Calculated properties

r2SCAN+rVV10 run on orthorhombic Ru4Ni intermetallic [Immm, no. 71], (010)-oriented surface, 5.5 Å thick finished: work function = 4.98 eV
SevenNet-l3i5 (machine-learned potential) run on monoclinic scandium bismuth oxide (ScBi3O6) [P21/c, no. 14] finished: formation energy = -1.75 eV/atom
HSE06 run on Hf2MnRh, (110) film, about 9 Å thick, with Ir for the outermost Mn finished: work function = 4.41 eV
LDA run on hexagonal Au3Ag intermetallic [P-6m2, no. 187], (11-20)-oriented surface, 7.1 Å thick finished: work function = 5.18 eV